First-principles data

With PBE+D3(BJ), we obtain for SnPtS4 (P2/m) ((100) plane strained biaxially by -1%) a calculated band gap of 0.83 eV.
With PBEsol, we obtain for In2Mn2O7 (Fd-3m) (magnetic ordering: ferromagnetic) a calculated band gap of 0.28 eV.